Calculated properties

alpha-O (C2/m), +2% uniaxial strain along [010]
functional: rev-vdW-DF2
remark: doubtful: a reported test of magnetic order or of stability may not show what is said of it
magnetic moment: 1.0 Bohr magnetons per atom

cubic Pd4CuIn (F-43m)
functional: DFT (PBEsol)
D(E) averaged from about 0.2 eV below to about 0.2 eV above E_F: 0.611 states/eV per atom

InAlN2 (P3m1)
functional: DSH
calculated energy band gap: 2.4 eV
experiment: Al0.5In0.5N (alloy, wurtzite, P63mc): optical gap 2.56 eV (film, sputtered on sapphire, degenerate n-type 10^20-10^21 cm-3, Burstein-Moss shifted)

tetragonal F (I4/m), at a pressure of 8 GPa
functional: vdW-DF-cx
conduction-band effective mass: 2.04 m_e